Calculated properties

one V atom on a substrate-free 1T-HfSe₂ single layer with an isolated Se vacancy in the upper atomic plane of Se (saddle-point geometry for through-sheet diffusion) was studied in r2SCAN+rVV10 (remark: the spin state depends on the k-mesh), where its Hirshfeld moment on V equals 2.25 Bohr magnetons and its total magnetic moment equals 3 Bohr magnetons.